1. BaNi2Si(1 0 0) surface (Pmmn, orthorhombic), 4.0 Å thick layer: DFT (LDA) calculated E_gap 0.00 eV
2. Pb4SSe2Te(11-20) surface (R3m, rhombohedral), 6.5 Å thick layer: DFT-PBEsol calculated E_gap 0.51 eV